Calculated properties

- pristine Mo(110), surface Mo atom (bonded to 10 Mo, and to 2 C of the adsorbate; level with the adsorbate-free surface's top heavy atom) beside intact adsorbed Mo(CO)6, areal coverage of 0.89 per square nanometer: PBEsol ΔSCF on r2SCAN+rVV10 geometries (remark: its lab check passed, but had no case like this; partly dissociated, with a bond stretched by over 18%) Mo 3d5/2 BE (vs. E_F, one-point calibration to experiment) 227.58 eV, ΔE_B(Mo 3d5/2) relative to the substrate line -0.32 eV